DFT results

Mg2HgZnTe4 in Pmm2, orthorhombic | DFT (LDA) | E_f -0.5 eV per atom
ScInGaN3 in P3m1, trigonal | BLYP (remark: doubtful: it includes the strain energy of another functional's geometry) | E_f -0.5 eV per atom
BaCuGa3 in I4mm, tetragonal | PET-OMat-S (machine-learned potential) | E_f -0.3 eV per atom
beta-zinc pyrophosphate in C2/m, monoclinic | DFT-PBEsol | E_f -2.0 eV per atom [experiment: Zn2P2O7 (C2/c): formation enthalpy -600 kcal/mol (single crystal, 298.15 K)]
Pd6CuNiZn4 in I4/mmm, tetragonal | DFT-PBEsol | E_f -0.4 eV per atom
Y4SiGe3O14 in Pm, monoclinic | SOGGA11 (remark: doubtful: it includes the strain energy of another functional's geometry) | E_f -2.4 eV per atom
Hf4GeSi in I422, tetragonal | SCAN+rVV10 (remark: doubtful: it includes the strain energy of another functional's geometry) | E_f -0.7 eV per atom
Ta5VN6 in P-6, hexagonal | DFT-HSE06 (remark: doubtful: it includes the strain energy of another functional's geometry) | E_f -1.3 eV per atom
Fe2SnSi3 in I4mm, tetragonal | DFT-PBEsol | E_f -0.3 eV per atom
GeSn3 in I-42d, tetragonal | DFT (LDA) | E_f 0.0 eV per atom
KIrS2 in R3m | r2SCAN+D3(BJ)-ATM (remark: doubtful: it includes the strain energy of another functional's geometry) | E_f -1.0 eV per atom
lead(IV) sulfide in I4/mcm, tetragonal | r2SCAN+SOC | E_f -0.3 eV per atom
Zn2HfTiN4 in P2/m | DFT-r2SCAN | E_f -1.0 eV per atom
InAl3AsPSb2 in Cm, monoclinic | PBEsol+SOC (remark: doubtful: it includes the strain energy of another functional's geometry) | E_f -0.2 eV per atom
KGaSnSeS3 in P1 | SevenNet-l3i5 (machine-learned potential) | E_f -0.7 eV per atom
Ti2Al3 in Fdd2, orthorhombic | DFT-PBEsol | E_f -0.4 eV per atom